Calculated properties

compound; space group; theory; result
orthorhombic lithium disilicate (Li2Si2O5); #37; DFT-r2SCAN; "average Bader volume per Li atom 3.0 Å^3; average Bader volume per Si atom 2.8 Å^3; average Bader volume per O atom 18.0 Å^3"
L12 Fe3Ni; Pm-3m; DFT-r2SCAN; volumetric mass density 8.06 g cm⁻³